Simulation summary

With r2SCAN, we obtain for orthorhombic PtSi (platinum silicide) [Pnma] (MnP-type, b < a < c, uniaxial tension along [100], all other stress components relaxed) (remark: in r2SCAN the structure is unstable, or nearly so, even before it's strained) a [010] lateral strain at a longitudinal tensile strain of 12.5% of -4.8 %, a [010] lateral strain at a longitudinal tensile strain of 13.8% of -5.2 % and a [010] lateral strain at a longitudinal tensile strain of 15% of -5.6 %.
With r2SCAN on HSE06 geometries, we obtain for a Zn$_{Mg}$ center in periclase (MgO) (charge +1, spin 1/2, about D2h symmetry) a net unpaired spin on all magnesium atoms combined of -0.01 electrons, a net unpaired spin on all oxygen atoms combined of 0.89 electrons and a net unpaired spin on all zinc atoms combined of 0.12 electrons.